compound & case & method & remark & quadrupole coupling eQVzz/h of ⁹¹Zr [MHz] \\
\hline
monoclinic ZrO$_{2}$ & titanium incorporated on the zirconium sublattice neighboring a vacancy on the oxygen sublattice, charge -1, spin 1/2, on the O site with 3 Zr at a mean 2.09 Å, about C1 symmetry, nucleus: Zr with 6 O at 2.04 to 2.29 Å, 3.36 Å from the atom with the most spin & DD-PBE0 on HSE06 geometries & not checked against measurements; the sign means little, as η is near 1 & 31.3 \\